| Compound | Space group | System | Functional | Remark | Mean outward shift of the defect site's first shell of neighbours [Å] | Largest shift of a host atom [Å] |
|---|---|---|---|---|---|---|
| α-sodium cobalt oxide | - | neutral point defect v_{O}, simulation box of 28 atoms | GGA-PBEsol | - | -0.045 | 0.057 |
| trigonal Ti3NbAl2C2 (titanium niobium aluminum carbide) | P3m1 | neutral point defect Al_{C} (next to 3 Nb and 3 Ti), simulation box of 32 atoms | LDA | - | 0.213 | 0.292 |
| trigonal AlGaN2 (aluminum gallium nitride) | P3m1 | neutral point defect Ga_{Al} (site 1 of 2), simulation box of 32 atoms | GGA-PBEsol | - | 0.043 | 0.053 |
| YSc4Al2N7 | Cm | neutral Sc vacancy (site 4 of 4), 42-atom cell | r²SCAN | - | 0.164 | 0.744 |
| WIrO6 | P4/mmm | neutral W-on-Ir antisite, 32-atom cell | r²SCAN | - | 0.002 | 0.026 |
| tetragonal Fe-Co-Al compound Fe2CoAl | P4/mmm | neutral point defect v_{Co}, simulation box of 32 atoms | GGA-PBE | - | -0.010 | 0.087 |
| B20 RuGe | P213 | neutral point defect v_{Ge}, simulation box of 32 atoms | GGA-PBE | - | -0.054 | 0.138 |
| hexagonal Ba-Fe-Al compound BaFe2Al9 | P6/mmm | neutral point defect v_{Al} (10-fold site), simulation box of 24 atoms | GGA-PBEsol | - | 0.004 | 0.079 |
| Fe4Co3Ni | I4/mmm | neutral Co vacancy (site 1 of 2), 32-atom cell | GGA-PBE | - | -0.089 | 0.110 |
| orthorhombic Ge2 Mo1 Si4 W2 | Imm2 | neutral point defect v_{W}, simulation box of 27 atoms | GGA-PBE | - | -0.024 | 0.122 |
| monoclinic Ge1 In2 O7 Si1 | Cm | neutral point defect v_{O} (site 5 of 5), simulation box of 33 atoms | GGA-PBEsol | - | -0.147 | 0.200 |
| rhombohedral Pt-Co-Fe compound PtCoFe6 | R-3m | neutral point defect Fe_{Pt}, simulation box of 32 atoms | GGA-PBEsol | - | -0.040 | 0.075 |
| monoclinic Ge1 S2 Se2 Sn1 | C2/m | neutral point defect v_{Sn}, simulation box of 36 atoms | r²SCAN+D3(BJ) | doubtful: the cell, or its vacuum, may be too small for this result | 0.137 | 0.866 |
| BeMg2S2Se | P3m1 | neutral Mg-on-Be antisite, 24-atom cell | r²SCAN | - | 0.202 | 0.240 |
| Ni6GeSi | P4/mmm | neutral Ge vacancy, 32-atom cell | GGA-PBEsol | - | -0.021 | 0.053 |
| NbWSe4 | P-6m2 | neutral W vacancy, 24-atom cell | r²SCAN+rVV10 | - | 0.040 | 0.106 |